Simulation summary

The reaction OH* + AcOH → OAc* + H2O (AcOH = acetic acid) on a-MoO3 surface (4.1 OH nm⁻²) representing the native oxide of molybdenum (in-plane cell area 1.46 nm²) was studied in optB88-vdW//r2SCAN+rVV10 (remark: r2SCAN+rVV10 missed its lab check on barriers; a lower path may exist; one patch of a glass that a learned potential made), where its activation barrier (from the adsorbed state) equals 0.67 eV and its transition-state energy (relative to the separated reactants) equals -0.48 eV.
N-precovered Ru(0001) (5.9 N per nm²) with adsorbed HCN (slab cell with a surface area of 1.02 nm²) was studied in optB88-vdW//rev-vdW-DF2 (remark: the same calculation in rev-vdW-DF2 missed its lab check on clean surfaces), where its adsorption energy (negative if bound) equals -1.06 eV and its change in adsorption energy from the clean surface (positive if weaker) equals 0.80 eV.
Within DD-r2SCAN, the beryllium interstitial in silicon (net magnetization 1 μB (q = +1), 0 μB (q = 0), metastable geometry for q = 0) (remark: such values missed their lab check) is found to have an emission width at 0 K (electron capture at charge +1) of 0.07 eV and an emission width at 0 K (hole capture at charge 0) of 0.09 eV.
Within ωB97M-V//r2SCAN+rVV10, the reaction Ru(CO)3(tmm·H)* + H2 → Ru(CO)2(tmm·H)(H2)* + CO on methylated amorphous SiO2 (a model of SiOCH), with 2.8 Si-CH3 and 1.4 OH per nm², carrying the product of O-H* + Ru(tmm)(CO)3 → O-Ru(CO)3(tmm·H)* (in-plane cell area 1.45 nm²) (remark: not checked against measurements; one patch of a glass that a learned potential made; the precursor's own reaction is doubtful; the slab may have a lower form) is found to have a reaction energy (from the separated reactants to the adsorbed products) of 0.65 eV, a reaction energy (from the separated reactants to the separated products) of 0.83 eV and a desorption energy of the gaseous product of 0.18 eV.
Within PBEsol on HSE06 geometries, the model's 4 In atoms bonded to five O in the amorphous InGaZn4O7 in a stack of bilayer of a-Al2O3 on top of a-InGaZn4O7 (remark: atoms' shifts narrowly missed their lab check; one small model of the interface) is found to have a mean initial-state In 3d binding-energy shift (relative to the mean line inside the amorphous InGaZn4O7) of 0.20 eV, a lowest initial-state In 3d binding-energy shift (relative to the mean line inside the amorphous InGaZn4O7) of -0.04 eV and a highest initial-state In 3d binding-energy shift (relative to the mean line inside the amorphous InGaZn4O7) of 0.38 eV.
A Zn atom (bonded to 4 O; to 5 O without the defect; 3.45 Å from the defect) at an O vacancy (charge +2; the missing O was bonded to 1 In, 1 Ga and 1 Zn; nearest metals Zn at 2.3 Å, Zn at 2.8 Å, Ga at 3.0 Å, Ga at 3.0 Å and In at 3.2 Å) in a-InGaZnO4 (cooling rate 3 K/ps) was studied in LAK on r2SCAN geometries (remark: such values missed their lab check; a learned potential made the glass), where its quadrupole coupling C_Q of ⁶⁷Zn equals 18.3 MHz.
Within RPBE, a single Mo adatom on the Cu_0.75Ag_0.25 top layer of Cu(100) (remark: not checked against measurements; the adatom is metastable, as it's lower once it enters or rearranges the surface; the added element's arrangement is assumed) is found to have a hopping diffusion barrier in the easiest direction of 0.413 eV and a barrier for exchange with a surface atom of 0.398 eV.
the loss of one CH3CH(CH2)CH3 ligand from Al(CH3CH(CH2)CH3)3I* to form Al(CH3CH(CH2)CH3)2I* + CH3CH(CH2)CH3* on the aluminum/scandium-terminated Al3Sc(111) facet was studied in rev-vdW-DF2, where its Al-C distance in the transition state (breaking bond) equals 2.47 Å, its magnitude of the transition state's imaginary frequency (rigid slab) equals 139 cm-1, its net Bader charge on the adsorbate in the transition state equals -0.75 e and its zero-point correction to the forward barrier equals -0.02 eV.
Within DD-PBE0, a substitutional H on an O site in amorphous indium gallium oxide (In/Ga = 1/1) (Fermi level at the conduction-band minimum, relative to ½O2 and ½H2) (remark: a learned potential made the glass; not checked against measurements; some of its traps are shallow in r2SCAN, and may ionise in a larger cell) is found to have a standard deviation over sites of the formation energy (charge -1) of 0.49 eV.
Within one-shot HSE06 on r2SCAN+rVV10 orbitals and geometries, a free-standing (101) film of 6 cation layers cut from rutile (P42/mnm) GeO2 (2×1 cell, with 2 HCl taken up on each face per 46 Å² cell) (remark: this method missed its lab check; sensitive to the arrangement of H; the k-mesh can miss a band edge) is found to have an ionisation energy (from the bulk band edge, mean of both faces) of 8.93 eV.
rutile TiO2 with 1 Y for Ti and 1 Cl for O in 8 formula units (lowest arrangement found, stress-free, space group Cm, the ideal rutile cell's axes a ≤ b, single domain at 0 K and fixed strain) was studied in r2SCAN+rVV10 with PBEsol's Born charges and ε∞ (remark: this method missed its lab check; the cell is polar, so this may be a frozen ferroelectric's response; its symmetry isn't settled; undoped rutile TiO2 comes out much too soft), where its permittivity between fields of ±1 MV/cm (along b) equals 80.5, its polarization induced by 1 MV/cm (along b, in the stiffer sense) equals 6.96 μC/cm², its energy density stored at 1 MV/cm (along b, in the stiffer sense) equals 3.17 J/cm³, its polarization induced by 1 MV/cm (along b, in the softer sense) equals 7.12 μC/cm² and its energy density stored at 1 MV/cm (along b, in the softer sense) equals 3.31 J/cm³.
cleavage of fluorine from surface-bound CH3F, with CH3 and F both staying adsorbed, on NbSi2(10-12) terminated by silicon was studied in RPBE//rev-vdW-DF2 (remark: a structure isn't fully relaxed), where its energy of the transition state relative to the gas-phase reactant equals 0.95 eV.
Within HSE06 on r2SCAN+rVV10 geometries, single-layer NbOBr2 with the NbOI2-type structure (+4% in-plane biaxial strain, relaxed starting from a polar phase) (remark: not checked against measurements) is found to have a valence band maximum relative to the vacuum above (at X) of -6.268 eV and a conduction band minimum relative to the vacuum above (at Y) of -4.221 eV.
the gas-phase reaction ZnHCl → ZnH + Cl was studied in PBE0-D3(BJ), where its bond dissociation enthalpy at 298 K equals 446.9 kJ/mol and its reaction entropy at 298 K and 1 bar equals 125 J/(mol K).
The complex formed by the hydrogen interstitial and the hydrogen interstitial in aluminum nitride (energetically preferred configuration in each charge state) was studied in hybrid DFT (HSE06) (remark: the pair may not be bound; not checked against measurements), where its transition level above the valence band top at a hydrostatic volume change of -1.5% (0/-2) equals 4.241 eV, its transition level above the valence band top at a hydrostatic volume change of +1.5% (0/-2) equals 4.169 eV, its transition level above the valence band top at -2% biaxial strain in the (001) plane (0/-2) equals 4.374 eV, its transition level above the valence band top at +2% biaxial strain in the (001) plane (0/-2) equals 4.006 eV, its transition level above the valence band top at -1% strain under uniaxial stress along [100] in the most favourable orientation (0/-2) equals 4.243 eV and its transition level above the valence band top at +1% strain under uniaxial stress along [100] in the most favourable orientation (0/-2) equals 4.169 eV.
Within r2SCAN + Boltzmann transport with electron-phonon scattering, zirconium nickel phosphide (ZrNiP2) [P4/nmm, No. 129] (remark: this method missed its lab check) is found to have a phonon-limited resistivity at 295 K (along a) of 20.1 μΩ cm, a phonon-limited resistivity at 295 K (along c) of 68.1 μΩ cm, a phonon-limited resistivity at 295 K (from the conductivity's mean over directions) of 26.3 μΩ cm and an electron mean free path at 295 K, as ρλ over the phonon-limited resistivity of 7.78 nm.
An O atom (bonded to 3 Zn at 1.83 to 1.95 Å) in amorphous Ga-Zn oxide (Ga:Zn = 1:5) (defect-free, quenched sample 1) was studied in DFT (r2SCAN) (remark: such values missed their lab check; a learned potential made the glass), where its quadrupole coupling C_Q of ¹⁷O equals 6.36 MHz and its field-gradient asymmetry η equals 0.23.
Within hybrid DFT (HSE06), the nitrogen interstitial in carbon [Fd-3m, No. 227] (remark: a lower state may be missing; this method missed its lab check) is found to have a highest stable charge of 1 e and a lowest stable charge of -1 e.
the nitrogen-on-oxygen substitutional defect in amorphous indium-gallium-zinc oxide (In:Ga:Zn molar ratio of 3:1:1) (first shell of the O site before the defect is introduced: Ga at 1.83 Å, In at 2.07 and 2.20 Å) was studied in HSE06 (relaxed in HSE06) (remark: a learned potential made the glass; not checked against measurements, and a related check on crystals missed; one site in one model), where its transition level below conduction band (+1/0) equals 0.63 eV, its transition level below conduction band (0/-1) equals 0.20 eV, its transition level above valence band (+1/-1) equals 1.82 eV, its transition level above valence band (+1/0) equals 1.61 eV and its transition level above valence band (0/-1) equals 2.03 eV.
Within a mean-field microkinetic model on rev-vdW-DF2 (worse than guessing on published processes), the thermal ALD recipe for Rh on Rh(211) (Rh(acac)3 dose, purge, CH3OH dose, purge) (doses: 10 Pa for 2 s then 100 Pa for 10 s, with 5 s purges, acac: acetylacetonate) (remark: this model missed its lab check; every site acts as a step edge in the model; the model has no sink for the precursor's carbon, so any that stays limits growth; saturation is unsure, as dense layers rebuild the surface; no growth of Rh, with solid C favoured; that may be false, as this functional puts deposition too far uphill) is found to have a net Rh growth per cycle (100 °C) of 0.00 atoms/nm², a net Rh growth per cycle (200 °C) of 0.00 atoms/nm², a net Rh growth per cycle (300 °C) of 0.00 atoms/nm² and a net Rh growth per cycle (400 °C) of 0.00 atoms/nm².
vacancy-compensated Mn-doped Pca2₁ Hf0.5Zr0.5O2, Mn on 9.38% of cation sites and vacancies on 4.69% of O sites (zero pressure, one Zr15Hf14Mn3O61 SQS) was studied in r2SCAN+rVV10, where its mean Born effective charge of Mn equals 2.47 e, its mean Born effective charge of Hf equals 5.16 e, its mean Born effective charge of Zr equals 5.30 e and its mean Born effective charge of O equals -2.61 e.
O-substituted β-Si3N4(10-10) (initially bare, 2 N → 3 O per site, 2.3 sites/nm²) (1.32 nm² slab cell) was studied in r2SCAN+rVV10 (remark: a rebuilt layer, which a real surface needn't reach), where its shift of the vacuum level from the unmodified surface (against the potential deep in the slab) equals -0.26 eV.
Within PBE0-D3(BJ)/SMD//B3LYP-D4 with no outer waters, [In(H2O)6]^3+ + H2NSO3^- <=> [In(H2NSO3)(H2O)5]^2+ + H2O (aqueous) (ligand, in any protonation state: sulfamate) (remark: the same calculation in ωB97M-V/SMD missed its lab check; the method's mean absolute error on like measurements is 8.8 log units) is found to have a log10 of the binding constant at 25 °C of 4.7.
Within ωB97M-V//ωB97X-D3(BJ), gaseous TaCl5(NHMe2) (name: pentachloro(dimethylamine)tantalum) is found to have a change in the cation's energy on relaxing from the neutral's geometry (the cation is in loosely held pieces) of -1.49 eV and a change in the anion's energy on relaxing from the neutral's geometry of -0.31 eV.
An O atom (bonded to 1 In, 1 Ga and 2 Zn; 3.45 Å from the defect) at interstitial H (charge -1; as a hydroxyl; nearest metals Zn at 2.4 Å, Zn at 2.5 Å, In at 2.7 Å, Zn at 2.9 Å and Zn at 3.3 Å) in non-crystalline In–Ga–Zn oxide with [In]:[Ga]:[Zn] = 5:1:6 was studied in DFT (r2SCAN) (remark: not checked against measurements; a learned potential made the glass; it may ionize in a larger cell; metals trap two of the electrons, and in HSE06 such forms are almost never as stable as charge +1; without the cell's charged background, about 0.2 eV higher per unit of positive charge; with the core hole its sign may differ), where its initial-state O 1s binding-energy shift (relative to its element's mean in the defect-free film) equals 0.17 eV and its initial-state O 1s binding-energy shift (relative to the same atom without the defect) equals 0.03 eV.
the gas-phase reaction MoCp2Cl2 → MoCpCl2 + Cp was studied in a collision-limit estimate on ωB97M-V//PBE0-D3(BJ) with Lindemann falloff (remark: not checked against measurements; unsure, as CCSD(T) disagrees; the products need a change of spin), where its log10 of an upper bound on the rate constant in s⁻¹ (300 °C, in 100 Pa of N2) equals -0.6.
O_Se in a puckered SnSe single layer without substrate was studied in dielectric-dependent range-separated hybrid r2SCAN (remark: the defect holds the carrier little better than the perfect sheet does; such values missed their lab check), where its transition level above valence band (0/-2) equals 1.89 eV, its transition level below conduction band (0/-2) equals 0.30 eV and its transition level relative to the vacuum level (0/-2) equals -3.19 eV.
Within r2SCAN+rVV10, one He atom in amorphous Ta2O5 (at one cell's bottleneck, in a ring of 6 Ta and 6 O atoms, centred 1.83 Å from the nearest atom of the undisturbed glass, closest contact He to O 2.04 Å) (remark: a learned potential made the glass) is found to have a length of the hop over the barrier of 7.5 Å, a largest net move of an atom of the glass in the hop over the barrier of 0.1 Å, a barrier of that single hop from its shallower side (at coarser settings) of 0.88 eV and a barrier of that single hop from its deeper side (at coarser settings) of 1.04 eV.
Within hybrid DFT (HSE06), polar orthorhombic (Pca21) Hf0.5Zr0.5O2 with Ga on 3.12% of the cation sites and Ta on 3.12% of the cation sites (fully relaxed, one Hf15Zr15GaTaO64 special quasirandom structure (SQS), single-domain, x_1 along the long axis and x_3 along P, with P referenced to fluorite) (remark: not checked against measurements) is found to have a piezoelectric constant d33 of -1.7 pm/V, a piezoelectric constant d31 of -6.0 pm/V, a piezoelectric constant d32 of -1.8 pm/V, a piezoelectric constant d15 of -5.0 pm/V, a piezoelectric constant d24 of 7.0 pm/V and a piezoelectric constant d33,f of a clamped film (along c) of -3.67 pm/V.
splitting of CH3CH(CH3)NCCHNC(CH3)CH3* into CH3CH(CH3)NCCH* + CH3C(CH3)N* on the mixed cobalt/silicon-terminated CoSi(100) surface was studied in RPBE//rev-vdW-DF2 (remark: the barrier may be too low, as DFT didn't follow the whole path), where its activation barrier from the adsorbed reactant equals 1.37 eV and its energy of the transition state relative to the gas-phase reactant equals 0.19 eV.
Within r2SCAN+rVV10, a free-standing (001) film of 6 cation layers cut from non-polar orthorhombic (Pbcn) ZrO2 (indexed on a 5.0 × 5.6 × 5.2 Å cell, bare) (remark: not checked against measurements; the Pbcn crystal isn't quite a minimum; the film left that phase as it relaxed, and what it became depends on the search) is found to have a mean bond length of O bound to 2 cations (at the surface) of 1.98 Å, a mean Bader charge of O bound to 2 cations (at the surface) of -1.21 e, a mean bond length of O bound to 4 cations (at the surface) of 2.28 Å and a mean Bader charge of O bound to 4 cations (at the surface) of -1.39 e.
a two-atom system of uncharged Co and Xe in free space (ΔE = E_pair − ΣE_atom, lowest electronic state identified) was studied in scalar-relativistic MP2 (remark: not checked against measurements), where its interaction energy (0.9 Å apart) equals 257.7 eV, its interaction energy (1 Å apart) equals 157.6 eV, its interaction energy (1.1 Å apart) equals 98.95 eV, its interaction energy (1.3 Å apart) equals 41.49 eV, its interaction energy (1.4 Å apart) equals 26.40 eV and its interaction energy (2.2 Å apart) equals 0.561 eV.